Calculated properties

compound  space group  case  functional  remark  result
BC8 silicon  -  As_Si, site fraction 1/64  r2SCAN  -  unit-cell parameter a 6.651 Å; mean distance between the dopant and its 4 nearest neighbours 2.448 Å; volume change per atom 0.162 %
Hf7TiC8  C2/m  Nb substituting for Hf (site 4 of 4), 1 in 14  HSE06  -  substitution energy 0.33 eV
ZnAg2GeTe4  I-4  Si_Ge, site fraction 1/4  AM05  doubtful: it includes the strain energy of another functional's geometry  substitution energy -0.07 eV
Cu-Hf-Bi compound CuHf2Bi3  P-4m2  Zn_Cu, site fraction 1/4  HSE03  -  N(E) within ~0.4 eV of EF 0.458 states/eV per atom
Rh-Ni compound Rh4Ni  I4/m  (101) surface plane, 9.4 Å slab  r2SCAN  -  nearest-neighbor distance averaged over all atoms 2.563 Å; slab thickness d between the centres of the outermost atoms 8.542 Å; shortest nearest-neighbor distance 2.503 Å
Rb2RhCo2S4 (rubidium rhodium cobalt sulfide)  Fmmm  (110) surface plane, 9.8 Å slab  HISS  -  EA 2.77 eV
La2SnO5  Pbam  (010) surface, 9.7 Å film  r²SCAN+rVV10  -  calculated lowest direct band-gap energy E_dir 2.901 eV
Pd2B (palladium boride)  Pnnm  (001) surface plane, 4.7 Å slab  PBEsol+DMFT  -  maximum long-time d-shell magnetic moment in the paramagnetic phase 0.000 μ_B; maximum short-time (τ = 0) d-shell moment 0.839 μ_B; quasiparticle mass enhancement 1.023